Simulation summary

## tetragonal ScCo2Ge2 in I4/mmm, No. 139, wavelength: 633, thickness: 10
PBEsol results
lowest plasma energy ħω_p over all polarisations: 3.09 eV
intermediate principal plasma energy normalized to the largest: 0.64
reflectance (633 nm): 44 %
plasmonic figure of merit −ε′/ε″ at 633 nm: 0.00
L* value: 71
color coordinate a*: 4

## cubic KMoO3 in Pm-3m, No. 221
r2SCAN results
lowest plasma energy ħω_p over all polarisations: 5.08 eV
integrated solar absorptance A_sol of an optically flat surface: 36 %
plasmonic figure of merit −ε′/ε″ at 633 nm: 3.89
reflectance (633 nm): 78 %
T_vis (daylight, 10 nm thick film): 97 %
reflectance difference between polarizations at 633 nm: 0 points

## CaZnI in P-3m1
r²SCAN+rVV10 results
lowest plasma energy ħω_p over all polarisations: 0.26 eV
integrated solar absorptance A_sol of an optically flat surface: 53 %
plasmonic figure of merit −ε′/ε″ at 633 nm: 0.00
reflectance (633 nm): 49 %

## cubic Li3Sn in Fm-3m, No. 225, wavelength: 800, thickness: 10
PBEsol results
lowest plasma energy ħω_p over all polarisations: 5.84 eV
intermediate principal plasma energy normalized to the largest: 1
transparency bandwidth above the lowest plasmon energy: 0.58 eV
reflectance (800 nm): 89 %
plasmonic figure of merit −ε′/ε″ at 800 nm: 5.44
L* value: 46

## tetragonal LiSrBiTe in I4/mmm, No. 139, wavelength: 633, thickness: 10
PBE results
lowest plasma energy ħω_p over all polarisations: 0.17 eV
transparency bandwidth above the lowest plasmon energy: 0.00 eV
reflectance (633 nm): 37 %
plasmonic figure of merit −ε′/ε″ at 633 nm: 0.00
L* value: 53
color coordinate a*: 16

## orthorhombic TiHO in Pmmn, No. 59
r2SCAN results
lowest plasma energy ħω_p over all polarisations: 1.85 eV
integrated solar absorptance A_sol of an optically flat surface: 50 %
plasmonic figure of merit −ε′/ε″ at 633 nm: 0.31
reflectance (633 nm): 53 %
T_vis (daylight, 10 nm thick film): 74 %
reflectance difference between polarizations at 633 nm: 69 points

## tetragonal KCu2S2 in I4/mmm, No. 139, wavelength: 1494, thickness: 10
r²SCAN+rVV10 results
lowest plasma energy ħω_p over all polarisations: 1.40 eV
intermediate principal plasma energy normalized to the largest: 1
transparency bandwidth above the lowest plasmon energy: 0.50 eV
reflectance (1494 nm): 74 %
plasmonic figure of merit −ε′/ε″ at 1494 nm: 2.79
L* value: 53

## tetragonal Y3Al2 in P4/mbm, No. 127, wavelength: 633, thickness: 10
PBEsol results
lowest plasma energy ħω_p over all polarisations: 2.13 eV
reflectance (633 nm): 46 %
plasmonic figure of merit −ε′/ε″ at 633 nm: 0.14
L* value: 70
color coordinate a*: 5
b*: -1

## cubic Nb6PdAu in Pm-3, No. 200, wavelength: 633, thickness: 10
r2SCAN results
lowest plasma energy ħω_p over all polarisations: 3.48 eV
reflectance (633 nm): 65 %
plasmonic figure of merit −ε′/ε″ at 633 nm: 0.21
L* value: 85
color coordinate a*: 0.00
b*: -1

## cubic Pd6Tl2B in Fm-3m, No. 225, wavelength: 633, thickness: 10
PBEsol results
lowest plasma energy ħω_p over all polarisations: 4.04 eV
reflectance (633 nm): 69 %
plasmonic figure of merit −ε′/ε″ at 633 nm: 0.71
L* value: 82
color coordinate a*: 3
b*: 10

## NdRu2Ir2B4 in P-4, wavelength: 633, thickness: 10
r²SCAN+rVV10 results
lowest plasma energy ħω_p over all polarisations: 1.30 eV
intermediate principal plasma energy normalized to the largest: 0.32
reflectance (633 nm): 49 %
plasmonic figure of merit −ε′/ε″ at 633 nm: 0.00
L* value: 76
color coordinate a*: 0.00

## Li2HgAl in P4/mmm, wavelength: 350, thickness: 10
PBEsol results
lowest plasma energy ħω_p over all polarisations: 7.50 eV
intermediate principal plasma energy normalized to the largest: 1
reflectance (350 nm): 80 %
plasmonic figure of merit −ε′/ε″ at 350 nm: 2.63
L* value: 92
color coordinate a*: -2

## orthorhombic NbNiTe2 in Pmna, No. 53
r2SCAN results
lowest plasma energy ħω_p over all polarisations: 0.93 eV
plasmonic figure of merit −ε′/ε″ at 633 nm: 0.00
intermediate principal plasma energy normalized to the largest: 0.43
average interband ε2 from 800 to 2500 nm: 11.8

## hexagonal SrYS2 in P6_3/mmc, No. 194
r2SCAN results
lowest plasma energy ħω_p over all polarisations: 2.32 eV
integrated solar absorptance A_sol of an optically flat surface: 71 %
plasmonic figure of merit −ε′/ε″ at 633 nm: 0.00
reflectance (633 nm): 42 %
T_vis (daylight, 10 nm thick film): 59 %
reflectance difference between polarizations at 633 nm: 1 points